PBEsol at r2SCAN's lattice predicts that the complex formed by C incorporated on the Si sublattice and interstitial Na in quartz (silicon(IV) oxide) (P3221, #154) (charge +1, C1 symmetry, local vibrational mode: the 3rd highest of 5, in a phonon gap) (remark: its lab check passed, but had no case like this) has a harmonic wavenumber of 932 cm^-1.
DFT-HSE06 gives Cl on Se's site in γ-InSe (R3m) (on the 3a site with 3 In neighbours at a mean 2.65 Å, with the pure elements as reservoirs) (remark: not checked against measurements) a defect formation energy at mid-gap of 0.09 eV, a most stable charge state with the Fermi level at midgap of 1 e and a formation energy at the VBM for charge state +1 of -0.49 eV.
r2SCAN+rVV10 with HSE06 band edges predicts that Sb incorporated on the Ge sublattice in cristobalite-like germanium(IV) selenide (I-42d, #122) (remark: this method missed its lab check) has a q_max (stable charge states) of 1 e and a lowest stable defect charge state of -1 e.
LDA on r2SCAN+rVV10 geometries gives a free-standing (101) film of 5 cation layers cut from tetragonal (P42/nmc) HfO2 (indexed on a 3.6 × 3.6 × 5.2 Å cell, with 5 H2O taken up on each face per 45 Å² cell) (remark: the same calculation in r2SCAN+rVV10 missed its lab check; it may have no barrier to the lower form; only metastable) a surface energy σ (mean of both faces, relative to the crystal and free H2O at 0 K) of -1.08 J m⁻² and an adsorption energy per H2O relative to the bare film (negative if favorable) of -1.427 eV.
DFT-r2SCAN predicts that a Zn atom (bonded to 4 O; 2.52 Å from the defect) at interstitial H (charge -1; as a hydroxyl; nearest metals Ga at 2.5 Å, Zn at 2.5 Å, In at 2.7 Å, Zn at 3.0 Å and In at 3.1 Å) in a-InGaZnO4 at a low density of 5.24 g/cm³ (remark: not checked against measurements; a learned potential made the glass; it may ionize in a larger cell; metals trap two of the electrons, and in HSE06 such forms are almost never as stable as charge +1; includes a lasting rearrangement of the glass; without the cell's charged background, about 0.2 eV higher per unit of positive charge; with the core hole its sign may differ) has an initial-state ΔBE(Zn 1s) vs. the Zn mean in the defect-free film of -0.19 eV and a change in the atom's initial-state Zn 1s binding energy on introducing the defect of -0.24 eV.
RPBE gives a regular Al-O bond near the interface of Al2O3 on cation-terminated In0.5Ga0.5As(001) (1.3 Å into the amorphous Al2O3 from interface 1, the upper cation-terminated (001) face of In0.5Ga0.5As against Al2O3, total charge 0, reaction: among the atoms of Al-O + H2, a step that breaks Ga-O, O-Al, O-Al and H-H and forms Ga-H, In-O and O-H) (remark: one path at one site in one model; a more direct path may be much lower; not checked against measurements) an apparent activation energy relative to the separated neutral site and gas-phase H2 of 2.47 eV.
DFT-r2SCAN predicts that Zr incorporated on the Al sublattice in alpha-aluminum(III) oxide (R-3c, #167) (charge +1) (remark: such values missed their lab check) has an initial-state O 1s core-level shift (CLS) in binding energy vs. pristine bulk, mean over 3 atoms 2.0 Å from the defect centre of 0.91 eV, an initial-state O 1s core-level shift (CLS) in binding energy vs. pristine bulk, mean over 3 atoms 2.1 Å from the defect centre of 0.66 eV and an initial-state O 1s core-level shift (CLS) in binding energy vs. pristine bulk, mean over 3 atoms 3.2 Å from the defect centre of 0.49 eV.
rev-vdW-DF2 gives Al(C2H5)3/RhAl(110) with mixed Al/Rh termination a ΔE_ZPE,ads of 0 eV, a q_Bader(ads) of 0.27 e, an adsorption-induced work function change at a coverage of one adsorbate per 1.01 nm² of -0.46 eV and an ω_max of the adsorbate (harmonic) of 2990 cm^-1.
PBEsol on r2SCAN+rVV10 geometries predicts that a shorted capacitor of polar (Pca21) Hf0.5Zr0.5O2 (001) between Mo(110) electrodes (8 cation planes thick, ordered alloy, bcc Mo strained to fit the film, abrupt single-domain model, polarization counted from cubic fluorite, with Ta in place of all the outermost cations and 1/2 O added for each outermost cation at its top interface, polarized toward the top interface) (remark: not checked against measurements) has an electron barrier shift ΔΦe at the upper interface (nonstoichiometric minus stoichiometric) of -0.15 eV.
r2SCAN with half a core hole gives an O atom (neighbours Ga at 1.87 Å (which has 4 O), In at 2.13 Å (5 O), In at 2.16 Å (5 O)) in amorphous indium gallium zinc oxide with an atomic ratio of In:Ga:Zn = 3:1:1 (defect-free, quenched sample 4, 1 eV broadening, energy scale calibrated to ZnO's measured peak) (remark: such values missed their lab check; a learned potential made the glass) an O K-edge absorption onset at a cross section of 0.25 Mb of 531.98 eV, an intensity-weighted mean energy of the O K-edge absorption (528–548 eV) of 538.82 eV, an oxygen K-edge absorption peak energy (1st of 4 peaks) of 534.6 eV, a position of the 2nd of 4 oxygen K-edge absorption peaks of 536.0 eV, an O K-edge XANES peak position (peak 3 of 4) of 540.5 eV and a 4th peak energy in O K-XANES (of 4 peaks) of 546.8 eV.
DFT-r2SCAN predicts that a freestanding 1.18 nm (001) film of NbAs (niobium monoarsenide) (I41md, #109) (8 atomic layers, unlike faces with the top one Nb-terminated, with 8.3 F atoms/nm² adsorbed in an ordered layer on the top face) (remark: this method missed its lab check on elements' work functions) has an average work function of the top and bottom surfaces of 5.53 eV.
B3LYP-D4/C-PCM with no outer waters predicts that the aqueous [Sn(H3SiO4)(H2O)4]⁺ ion (roughly square pyramidal, singlet, ligand bound by 1 O, protonated at O ×3; ligand, in any protonation state: silicate) has a highest normal-mode frequency (harmonic) of 3844 cm^-1.